Computed values

| Formula | Symmetry | System | Theory | Computed band-gap energy [eV] |
|---|---|---|---|---|
| Zr2AuP | Amm2 | - | DFT-HSE06 | 0.00 |
| monoclinic AcNa2S4Y | No. 10 | under 4.5 GPa | DFT-HSE06 | 3.17 |